First-principles data

According to rev-vdW-DF2, the band of the rock of CH3 bonded to N (mixed with the antisymmetric N-C stretch of CH3 bonded to N; the 2nd highest in wavenumber of 3 such; 10 modes per cell) at the reacting site after the step N-H* + Hf(NMe2)4 → N-Hf(NMe2)3* + HNMe2 on β-Si3N4(0001) with 6.0 NH2 and 6.0 NH per nm² (1.5 nm² cell) (remark: such values missed their lab check in r2SCAN+rVV10; the product may have lower forms) has a harmonic band position averaged over modes with intensities as weights of 1089 1/cm.

At the HSE06 at r2SCAN's lattice level, C on O's site next to Zr on Ga's site in beta-Ga2O3 [C2/m] (charge -1, at a 6-fold site of Ga and a 4-fold site of O, C1 symmetry, local vibrational mode: the only one, mainly a stretch of Ga-C) (remark: its lab check passed, but had no case like this) shows a harmonic vibrational frequency of 923 1/cm.

According to DFT (r2SCAN), a defect pair of Al on the Hf site and H at an interstitial site in monoclinic HfO2 [P2_1/c] (charge 0, C1 symmetry, local vibrational mode: the highest of 2, mainly a stretch of O-H) has a harmonic vibrational frequency of 3622 1/cm, a wavenumber ν̃ in the harmonic approximation for ²H on the defect's H site of 2632 1/cm and a ¹⁸O-labelled mode wavenumber in the harmonic approximation (label replacing one ¹⁶O at 0.97 Å from the H of the defect) of 3610 1/cm.

At the rev-vdW-DF2 level, the band of the Si-O stretch of O bonded to Hf and Si (mixed with the Si-O stretch of OH bonded to Si; motion of the slab's own bonds; one mode per cell) at the reacting site before the step O-H* + O-Hf(C5H5)(NMe2)2* → (O)2Hf(C5H5)(NMe2)* + HNMe2 (earlier: HfCp(NMe2)3 binds at O-H and loses NMe2 as HNMe2) on a-SiO2 terminated by OH at an areal density of 4.1 nm⁻² (A_cell = 1.5 nm²) (remark: such values missed their lab check in r2SCAN+rVV10; one small patch, and a learned potential made the glass) shows a harmonic frequency of 949 1/cm.

According to RPBE at r2SCAN's lattice, a defect pair of Bi on a lattice site and C at an interstitial site in diamond cubic Si [Fd-3m] (charge +1, Cs symmetry, local vibrational mode: the highest of 3) has a harmonic mode frequency ω (64-site supercell, Brillouin zone sampled at one point) of 1010 1/cm.

At the HSE06-D3(BJ) level, the band of the scissor of NH2 bonded to Al (4 modes per cell) at the reacting site after the step N-H* + HfCl4 → N-HfCl3* + HCl on AlN(10-10) with NH2 and H coadsorbed one per site on all first-layer Al and N atoms respectively (A_cell = 0.9 nm²) (remark: the product may have lower forms) shows a harmonic band position averaged over modes with intensities as weights of 1591 1/cm.

According to ωB97X-D3(BJ), gaseous CoHF2 (name: difluorohydridocobalt) has a harmonic wavenumber of normal mode 1 of 6 in order of increasing frequency of 193 1/cm, a harmonic wavenumber of normal mode 2 of 6 in order of increasing frequency of 212 1/cm, a harmonic wavenumber of normal mode 3 of 6 in order of increasing frequency of 619 1/cm, a harmonic wavenumber of normal mode 4 of 6 in order of increasing frequency of 658 1/cm, a harmonic wavenumber of normal mode 5 of 6 in order of increasing frequency of 795 1/cm and a harmonic wavenumber of normal mode 6 of 6 in order of increasing frequency of 2011 1/cm.

At the PBEsol at r2SCAN's lattice level, a defect pair of N on the O site and N on the O site in Hf1 O4 Zr1 [Pc] (polar orthorhombic phase, Hf and Zr in alternate (001) planes, charge +4, at a 4-fold site of O, C1 symmetry, local vibrational mode: the only one, mainly a stretch of N-N) (remark: its lab check passed, but had no case like this) shows a harmonic vibrational frequency of 2114 1/cm.

According to ωB97X-D3(BJ), gaseous OsI2⁺ (sextet, cation of: osmium diiodide) has a harmonic wavenumber of normal mode 1 of 3 in order of increasing frequency of 43 1/cm, a harmonic wavenumber of normal mode 2 of 3 in order of increasing frequency of 223 1/cm and a harmonic wavenumber of normal mode 3 of 3 in order of increasing frequency of 281 1/cm.

According to r2SCAN+rVV10, a loss peak (mostly the Ge-H stretch of GeH bonded to three Ge) in the infrared difference spectrum (after less before, reacting groups only, field normal to the surface, 20 cm-1 line width) of the step Ge-H* + Hf(NMe2)4 → Ge-Hf(NMe2)3* + HNMe2 on dimerized Ge(100) slab (2×1 reconstruction, one terminal H per dimer atom) (A_cell = 1.3 nm²) (remark: the product may have lower forms) has a harmonic frequency of 2063 1/cm.

At the HSE06 at r2SCAN's lattice level, Sc on Si's site next to interstitial H in 4H-SiC [P63mc] (4H polytype, charge -2, Cs symmetry, local vibrational mode: the highest of 3, mainly a stretch of Sc-H) shows a harmonic mode frequency ω (96-site supercell, Brillouin zone sampled at one point) of 1711 1/cm.

According to rev-vdW-DF2, the band of the symmetric Si-C stretch of CH3 bonded to Si (one mode per cell) at the reacting site after the step O-H* + SiMe3(NMe2) → O-SiMe3* + HNMe2 on hydroxylated wz-ZnO(0001) with 5.6 OH per nm² in bridging positions (A_cell = 1.1 nm²) (remark: such values missed their lab check in r2SCAN+rVV10; the slab has an unscreened polarization field; the product may have lower forms) has a harmonic frequency of 587 1/cm.

According to DFT (r2SCAN), a defect pair of Al on the Zr site and C on the O site in monoclinic ZrO2 [P2_1/c] (charge +3, at a 3-fold site of O, C1 symmetry, local vibrational mode: the highest of 3, mainly a stretch of O-C) (remark: its lab check passed, but had no case like this) has a harmonic vibrational frequency of 1474 1/cm, a harmonic vibrational wavenumber after ¹²C → ¹³C isotopic substitution of the defect's C of 1439 1/cm and a ¹⁸O-labelled mode wavenumber in the harmonic approximation (label replacing one ¹⁶O at 1.27 Å from the C of the defect) of 1444 1/cm.

At the r2SCAN+rVV10 level, the band of the bend of OH bonded to two Al (the 4th highest in wavenumber of 6 such; one mode per cell) on a-Al2O3 terminated by OH at an areal density of 7.2 nm⁻² (A_cell = 1.1 nm²) (remark: such values missed their lab check in r2SCAN+rVV10; one small patch, and a learned potential made the glass) shows a harmonic frequency of 924 1/cm and a harmonic frequency with H replaced by D of 662 1/cm.

According to r2SCAN+rVV10, the band of the bend of GeH bonded to two Ge and Si (mixed with the bend of GeH bonded to Ge and two Si; 2 modes per cell) on (2×1)-reconstructed Si0.5Ge0.5(100) surface with each dimer atom capped by a single H (A_cell = 1.2 nm²) (remark: one random arrangement of the alloy) has a harmonic band position averaged over modes with intensities as weights of 557 1/cm and a harmonic frequency with H replaced by D of 400 1/cm.

At the ωB97X-D3(BJ) level, gaseous SiOClBr⁻ (doublet, anion of: bromochlorooxosilicon) shows a harmonic wavenumber of normal mode 1 of 6 in order of increasing frequency of 131 1/cm, a harmonic wavenumber of normal mode 2 of 6 in order of increasing frequency of 196 1/cm, a harmonic wavenumber of normal mode 3 of 6 in order of increasing frequency of 269 1/cm, a harmonic wavenumber of normal mode 4 of 6 in order of increasing frequency of 365 1/cm, a harmonic wavenumber of normal mode 5 of 6 in order of increasing frequency of 439 1/cm and a harmonic wavenumber of normal mode 6 of 6 in order of increasing frequency of 1146 1/cm.

According to r2SCAN+rVV10, the band of the C-C stretch of CH3 bonded to C (mixed with the rock of CH3 bonded to C; skeletal bend at S bonded to C and three Co; one mode per cell) at the reacting site after the step EtSH → SEt* + H* (EtSH dissociates at a bond to H) on Co(0001) (clean) (A_cell = 0.8 nm²) (remark: such values missed their lab check in r2SCAN+rVV10; the product may have lower forms) has a harmonic frequency of 1057 1/cm and a harmonic frequency with H replaced by D of 899 1/cm.